Computed values

DFT-r2SCAN predicts that an O atom (bonded to 3 Ga; 2.85 Å from the defect) at an O vacancy (charge 0; the missing O was bonded to 4 Ga; nearest metals Ga at 1.8 Å, Ga at 2.1 Å, Ga at 2.3 Å, Ga at 2.3 Å and Ga at 3.2 Å) in a-In-Ga-O (cation ratio In:Ga = 1:2) (remark: not checked against measurements; a learned potential made the glass; with the core hole its sign may differ) has an O 1s binding energy shift without final-state effects, relative to the O average in the defect-free film of 0.34 eV and an O 1s binding energy shift without final-state effects, relative to the same atom in the absence of the defect of 0.30 eV.
DFT-HSE06 predicts that a Rh atom occupying an Al lattice site (RhAl) in corundum (Al2O3) (total spin moment of 0 μB in the 0 charge state and 1 μB in the -1 charge state) has a (0/-) level relative to the valence band maximum of 5.34 eV and a (0/-) level's depth below the conduction band minimum of 2.77 eV.
DD-PBE0 gives substitutional F at the O site in a-InGaZnO with In:Ga:Zn = 1:3:6 (at an O position whose bonds measured 1.87 and 1.95 Å to Ga and 1.99 and 2.33 Å to Zn before the defect was created) (remark: a learned potential made the glass; not checked against measurements; one site in one model) an energy of the oxygen vacancy filling reaction with half a molecule of F2 (defect charge 0 unfilled and +1 filled, Fermi level at the conduction band minimum, negative if favoured) of -3.91 eV and an energy of the oxygen vacancy filling reaction with half a molecule of F2 (defect charge +2 unfilled and +1 filled, Fermi level at the conduction band minimum, negative if favoured) of -4.83 eV.
rev-vdW-DF2 predicts that the band of the antisymmetric Mo-F stretch of F bonded to Mo (2 modes per cell) at the reacting site after the step N-MoF5* + N2H4 → N-MoF4(NHNH2)* + HF (earlier: MoF6 binds at N-H and loses F as HF; one surface proton had also moved) on β-Si3N4(0001) with 6.0 NH2/nm² and 6.0 NH/nm² (1.5 nm² surface cell) (remark: such values missed their lab check in r2SCAN+rVV10; the product may have lower forms; less sure, as it couples to atoms that were held) has an intensity-weighted centroid of the harmonic frequencies of 486 1/cm.
DFT-r2SCAN gives a Zn atom (bonded to 4 O at 1.95 to 2.03 Å) in amorphous In-Ga-Zn oxide (In:Ga:Zn = 1:1:2) (defect-free, quenched sample 5) (remark: such values missed their lab check; a learned potential made the glass; the sign means little, as η is near 1) a ⁶⁷Zn NQCC (C_Q) of 8.3 MHz and an asymmetry parameter η of the electric field gradient tensor of 0.90.
DD-RSH-CAM predicts that a Ru atom occupying a Nb lattice site (RuNb) in ferroelectric LiNbO3 has a zero-phonon line for hole capture in charge state -1 of 3.48 eV, an E_rel (h⁺ capture at q = -1) of 0.98 eV, an avg. phonon energy (h⁺ capture at q = -1) of 85 meV, a Huang–Rhys factor S (lower bound, hole capture, q = -1) of 11.5, a classical energy barrier for hole capture by multiphonon emission at charge -1 of 1.60 eV and a peak emission energy E_em for hole capture at charge -1 (if radiative) of 2.50 eV.
RPBE on r²SCAN geometries gives substitutional In on the Cu site at the (111) intrinsic stacking fault in cubic Cu (Fm-3m, cubic) (remark: not checked against measurements) a segregation energy at the site closest to the fault plane (negative = bound) of -0.052 eV.
LAK on r²SCAN geometries gives an O atom (bonded to 3 Ga; 2.92 Å from the defect) at an O vacancy (charge 0; the missing O was bonded to 3 Ga; nearest metals Ga at 1.1 Å, Ga at 1.7 Å, Ga at 2.6 Å, Ga at 3.1 Å and Ga at 3.5 Å) in amorphous Ga2O3 (remark: such values missed their lab check; a learned potential made the glass) a ¹⁷O quadrupolar coupling constant C_Q of 6.33 MHz.
HISS gives an Au atom occupying a Ga lattice site (AuGa) in monoclinic InGaZnO4 (P2/m, monoclinic) (no cation disorder, net spin moment per supercell 0 μB in charge state 0 and 1 μB in charge state -1) (remark: this method missed its lab check) a (0/-) level relative to the valence band maximum of 2.99 eV and a (0/-) level's depth below the conduction band minimum of 1.05 eV.
HSE06 + Boltzmann transport with a constant mean free path gives orthorhombic CaPdSn2 (Cmcm, orthorhombic) (relaxed using the r2SCAN functional, a the shortest axis and b the longest) (remark: the same calculation in r2SCAN missed its lab check; a component's sign depends on the scattering that is assumed) an initial slope dρ_H/dB of the ordinary Hall resistivity for B ∥ a at 295 K (negative if electron-like) of -2.09 ×10⁻¹⁰ m³/C, an initial slope dρ_H/dB of the ordinary Hall resistivity for B ∥ b at 295 K (negative if electron-like) of 3.79 ×10⁻¹⁰ m³/C, an ordinary part of the weak-field Hall coefficient at 295 K for H//c (R_H < 0 if electron-like) of 2.65 ×10⁻¹⁰ m³/C and an ordinary Hall coefficient R_0 in the weak-field limit at 295 K, averaged over directions (negative for electron-like carriers) of 1.45 ×10⁻¹⁰ m³/C.
DFT-HSE06 gives a Mg atom occupying a Sn lattice site (MgSn) in cassiterite (SnO2) (most stable geometry for each charge state) (remark: the supercell may bias an open shell's anisotropy; not checked against measurements) a change in defect formation energy at -1.5% volumetric strain under hydrostatic deformation, charge state 0 of 42 meV, a change in defect formation energy at +1.5% volumetric strain under hydrostatic deformation, charge state 0 of -52 meV, a ΔE_form (-2% biaxial strain, (001) plane, q = 0) of 117 meV, a ΔE_form (+2% biaxial strain, (001) plane, q = 0) of -151 meV, a formation energy change ΔE_form of the defect in charge state 0 (uniaxial stress ∥ [100], -1% strain) of 11 meV and a formation energy change ΔE_form of the defect in charge state 0 (uniaxial stress ∥ [100], +1% strain) of -15 meV.
PBEsol (partly with r²SCAN force constants) + T-matrix and Boltzmann transport gives a Ti atom occupying an Al lattice site (TiAl) in AlAs (defects of charge +1 at 1×10²⁰ cm⁻³, 300 K, single-mode relaxation time approximation, no scattering by free electrons or holes) (remark: the same calculation in r2SCAN missed its lab check on dopants that give free carriers; the defect's scattering is probably a little low) a phonon frequency at 50% cumulative lattice thermal conductivity of 1.6 THz and a MFP below which phonons contribute 50% of the lattice thermal conductivity of 270 nm.